{"formula": "BaScSi(1 0 0) surface", "sg": "P4/nmm, tetragonal", "case": "4.8 Å film", "xc": "DFT-HSE06", "remark": "doubtful: it includes the strain energy of another functional's geometry", "surface energy [J/m²]": 0.73}
{"formula": "PtAu4Cu5(1 1 0) surface", "sg": "P4/mmm, tetragonal", "case": "7.9 Å film", "xc": "DFT-HSE06", "remark": "doubtful: it includes the strain energy of another functional's geometry", "surface energy [J/m²]": 1.31}
{"formula": "K2PbSSe(0 1 0) surface", "sg": "P21/m, monoclinic", "case": "6.5 Å film", "xc": "DFT-PBEsol", "surface energy [J/m²]": 0.25}
{"formula": "CoCu6Al(11-20) surface", "sg": "R-3m, rhombohedral", "case": "6.0 Å film", "xc": "DFT-PBEsol", "surface energy [J/m²]": 1.74}
{"formula": "Fe3Co3Pt2Ni2(1 1 0) surface", "sg": "P4mm, tetragonal", "case": "7.9 Å film", "xc": "DFT-HSE06", "remark": "doubtful: it includes the strain energy of another functional's geometry", "surface energy [J/m²]": 2.23}
{"formula": "rock-salt SrS", "sg": "Fm-3m", "case": "(110) surface, 6.3 Å film", "xc": "DFT-r2SCAN", "surface energy [J/m²]": 0.99}
{"formula": "HfZrCS", "sg": "R3m", "case": "(11-20) surface, 10.1 Å film", "xc": "DFT-PBEsol", "surface energy [J/m²]": 2.60}
{"formula": "PtAu3(1 1 0) surface", "sg": "P4/mmm, tetragonal", "case": "8.1 Å film", "xc": "DFT-PBEsol", "surface energy [J/m²]": 1.42}
{"formula": "NiYb(0 1 0) surface", "sg": "Pnma, orthorhombic", "case": "9.7 Å film", "xc": "PET-OMat-S (machine-learned potential)", "surface energy [J/m²]": 1.30}
{"formula": "W2MoSiC4", "sg": "P3m1", "case": "(11-20) surface, 6.2 Å film", "xc": "DFT-PBEsol", "remark": "doubtful: the cell isn't fully relaxed", "surface energy [J/m²]": 1.56}
{"formula": "HfNbTi3C5(1 1 0) surface", "sg": "I4mm, tetragonal", "case": "6.6 Å film", "xc": "DFT-HSE06", "remark": "doubtful: it includes the strain energy of another functional's geometry", "surface energy [J/m²]": 1.69}
{"formula": "PtAu2(0001) surface", "sg": "P-3m1, trigonal", "case": "14.1 Å film", "xc": "EAM (force field)", "surface energy [J/m²]": 0.21}
{"formula": "CoAsS", "sg": "Pca21", "case": "(010) surface, 5.5 Å film", "xc": "HSEsol", "remark": "doubtful: it includes the strain energy of another functional's geometry", "surface energy [J/m²]": 1.51}
{"formula": "MgZn6Ga2", "sg": "Immm", "case": "(010) surface, 14.9 Å film", "xc": "r2SCAN+D3(BJ)", "surface energy [J/m²]": 1.19}
{"formula": "Zr2AlC(11-20) surface", "sg": "R-3m, rhombohedral", "case": "6.6 Å film", "xc": "r2SCAN+SOC", "remark": "doubtful: it includes the strain energy of another functional's geometry", "surface energy [J/m²]": 2.18}
{"formula": "Co3Ni(0 0 1) surface", "sg": "Pmmn, orthorhombic", "case": "12.8 Å film", "xc": "optB88-vdW", "remark": "doubtful: it includes the strain energy of another functional's geometry", "surface energy [J/m²]": 2.74}
{"formula": "Ca2Pt2Sn", "sg": "Immm", "case": "(100) surface, 4.4 Å film", "xc": "r2SCAN+SOC", "remark": "doubtful: it includes the strain energy of another functional's geometry", "surface energy [J/m²]": 0.95}
{"formula": "Pt8Ga", "sg": "I4/mmm", "case": "(110) surface, 11.7 Å film", "xc": "HISS", "remark": "doubtful: it includes the strain energy of another functional's geometry", "surface energy [J/m²]": 2.04}
{"formula": "Hf2NiC(1 1 0) surface", "sg": "Cmcm, orthorhombic", "case": "9.8 Å film", "xc": "WC", "remark": "doubtful: it includes the strain energy of another functional's geometry", "surface energy [J/m²]": 2.91}
{"formula": "PtFeO2(11-20) surface", "sg": "R-3m, rhombohedral", "case": "4.2 Å film", "xc": "MACE-MPA-0 (machine-learned potential)", "surface energy [J/m²]": 0.95}
{"formula": "Y6RuRh5(0 1 0) surface", "sg": "Cmmm, orthorhombic", "case": "7.2 Å film", "xc": "DFT-r2SCAN", "surface energy [J/m²]": 1.47}
{"formula": "La3RuTe", "sg": "C2/m", "case": "(010) surface, 6.5 Å film", "xc": "DFT-PBEsol", "surface energy [J/m²]": 0.95}
{"formula": "MgCu2(10-10) surface", "sg": "P63/mmc, hexagonal", "case": "12.8 Å film", "xc": "MS-PBEl", "remark": "doubtful: it includes the strain energy of another functional's geometry", "surface energy [J/m²]": 1.26}
{"formula": "CuCdAlS3(0 1 0) surface", "sg": "Cm, monoclinic", "case": "7.6 Å film", "xc": "DFT-r2SCAN", "surface energy [J/m²]": 0.50}